compound & symmetry & case & method & remark & average nearest-neighbor outward relaxation at the defect site [angstrom] & maximum change in position of a host atom [angstrom] \\
\hline
Al$_{3}$Ga$_{2}$P$_{3}$Sb$_{2}$ & Imm2, orthorhombic & neutral antisite phosphorus on the gallium sublattice, supercell of 30 atoms & DFT (r2SCAN) & - & 0.037 & 0.239 \\
In$_{4}$Ag$_{15}$Au & P4/mmm, tetragonal & neutral vacant silver site (site 5 of 6), supercell of 40 atoms & DFT (r2SCAN) & - & -0.043 & 0.111 \\
Zn$_{4}$Cu$_{3}$La$_{2}$Mg & P$\bar{4}$m2, tetragonal & neutral antisite copper on the zinc sublattice (site 3 of 3), supercell of 30 atoms & DFT (r2SCAN) & doubtful: the cells may differ in a second way, such as a distortion that only some of them made, so their differences needn't come from the stated change & -0.027 & 0.262 \\
VNbI$_{6}$ & P$\bar{3}$1m, trigonal & neutral antisite niobium on the iodine sublattice, supercell of 24 atoms & r2SCAN+D3(BJ) & - & -0.255 & 0.875 \\
ReSSe & I$\bar{4}$m2, tetragonal & neutral vacant rhenium site, supercell of 24 atoms & DFT (r2SCAN) & - & -0.008 & 0.226 \\
SnPb$_{2}$SeTe$_{2}$ & P1, triclinic & neutral vacant selenium site (next to 3 Pb and 3 Sn), supercell of 24 atoms & DFT (PBEsol) & - & -0.055 & 0.271 \\
elpasolite-type FeLiK$_{2}$F$_{6}$ & - & neutral antisite lithium on the iron sublattice, supercell of 40 atoms & DFT (r2SCAN) & - & 0.183 & 0.191 \\
AlGa$_{2}$Sb$_{3}$ & P6$_{3}$mc, hexagonal & neutral vacant gallium site (site 2 of 2), supercell of 36 atoms & DFT (r2SCAN) & - & -0.273 & 0.287 \\
InZn$_{2}$Mg$_{5}$ & Fmmm, orthorhombic & neutral vacant magnesium site (4-fold site), supercell of 32 atoms & DFT (r2SCAN) & - & -0.092 & 0.133 \\
WNbS$_{3}$Se & Pm, monoclinic & neutral vacant selenium site, supercell of 36 atoms & r2SCAN+D3(BJ) & - & 0.154 & 0.432 \\
V3CoGaSe8 & R3m & neutral Ga-on-Se antisite (next to 1 Co, 1 Ga and 2 V), 26-atom cell & DFT (PBEsol) & - & 0.072 & 0.224 \\
CoFe$_{6}$Si & P4/mmm, tetragonal & neutral vacant cobalt site, supercell of 32 atoms & DFT (r2SCAN) & - & -0.070 & 0.070 \\
VTa$_{4}$HfC$_{4}$ & P2/m, monoclinic & neutral vacant tantalum site (site 1 of 2), supercell of 30 atoms & DFT (r2SCAN) & - & 0.020 & 0.096 \\
Cu$_{2}$Ni$_{3}$Co$_{5}$ & Pm, monoclinic & neutral antisite nickel on the copper sublattice (next to 8 Co, 2 Cu and 2 Ni), supercell of 40 atoms & DFT (r2SCAN) & - & -0.013 & 0.024 \\
NiFe$_{2}$Mn & P3m1, trigonal & neutral antisite nickel on the iron sublattice (next to 9 Fe and 3 Mn), supercell of 36 atoms & DFT (r2SCAN) & doubtful: the cells may differ in a second way, such as a distortion that only some of them made, so their differences needn't come from the stated change & -0.003 & 0.089 \\
CsPS3 & Immm & neutral S vacancy (5-fold site), 40-atom cell & DFT (r2SCAN) & - & -0.170 & 0.222 \\
Y4O & Pm-3m & neutral O vacancy, 35-atom cell & DFT (r2SCAN) & - & 0.212 & 0.215 \\
Rb2TiBr6 & Fm-3m & neutral Rb vacancy, 36-atom cell & DFT (r2SCAN) & - & 0.021 & 0.052 \\
HfNbO4 & P-421m & neutral Nb vacancy, 24-atom cell & DFT (r2SCAN) & - & 0.181 & 0.309 \\
Zn$_{7}$S$_{6}$Se & R3m, rhombohedral & neutral vacant sulfur site (site 2 of 6), supercell of 42 atoms & hybrid DFT (HSE06) & - & -0.229 & 0.495 \\
In$_{3}$WTi$_{4}$ & P4/mmm, tetragonal & neutral vacant tungsten site, supercell of 32 atoms & DFT (r2SCAN) & - & -0.075 & 0.079 \\
bromine monochloride (BrCl) & Cmcm, orthorhombic & neutral antisite bromine on the chlorine sublattice, supercell of 32 atoms & r2SCAN+D3(BJ) & - & 0.032 & 0.088 \\
Sc3In2GaN6 & P-3m1 & neutral Sc vacancy (site 2 of 2), 36-atom cell & DFT (r2SCAN) & - & 0.153 & 0.153 \\
Ti$_{2}$MgCaO$_{6}$ & R3, rhombohedral & neutral vacant oxygen site (4-fold site), supercell of 40 atoms & hybrid DFT (HSE06) & - & 0.015 & 0.147 \\
Ag3SbSe3 & R-3 & neutral Se-on-Sb antisite, 28-atom cell & DFT (PBEsol) & - & -0.095 & 0.176 \\
Nb$_{7}$TaN$_{5}$ & Amm2, orthorhombic & neutral vacant niobium site (site 3 of 4), supercell of 26 atoms & DFT (r2SCAN) & - & 0.012 & 0.089 \\
Zr$_{8}$C$_{3}$N$_{2}$ & C2/m, monoclinic & neutral vacant carbon site (site 1 of 2), supercell of 26 atoms & DFT (r2SCAN) & - & 0.063 & 0.071 \\
Hf2TiSnS8 & P3m1 & neutral S vacancy (site 8 of 8), 36-atom cell & r2SCAN+D3(BJ) & - & 0.291 & 0.313 \\
Ga$_{2}$NP & Cm, monoclinic & neutral vacant nitrogen site (site 2 of 3), supercell of 24 atoms & DFT (r2SCAN) & - & -0.045 & 0.332 \\
Al$_{3}$CuCo$_{3}$Ru & P4mm, tetragonal & neutral vacant aluminum site (next to 9 Al, 1 Co and 4 Ru), supercell of 32 atoms & DFT (r2SCAN) & - & -0.047 & 0.250 \\
Zn$_{4}$Cd$_{3}$O$_{7}$ & Cm, monoclinic & neutral vacant oxygen site (site 4 of 7), supercell of 28 atoms & hybrid DFT (HSE06) & - & -0.108 & 0.296 \\
Ti$_{3}$Sr$_{2}$BaO$_{9}$ & P4/mmm, tetragonal & neutral vacant strontium site, supercell of 30 atoms & DFT (r2SCAN) & doubtful: the cell's symmetry or starting geometry may have kept it from a lower structure & 0.046 & 0.102 \\